Computed values

LAK on r²SCAN geometries run on In-Ga-Zn oxide (amorphous, 1:3:2 metal atomic ratio), Ga atom (bonded to 5 O; 3.77 Å from the defect) at an O vacancy holding one H (charge -1; as H on metal; the missing O was bonded to 2 In, 1 Ga and 1 Zn; nearest metals In at 2.0 Å, In at 2.2 Å, Ga at 2.2 Å, Zn at 2.3 Å and Ga at 3.5 Å) (remark: such values missed their lab check; a learned potential made the glass; metals trap two of the electrons, and in HSE06 such forms are almost never as stable as charge +1) finished: ⁷¹Ga NMR quadrupolar coupling parameter C_Q = 22.9 MHz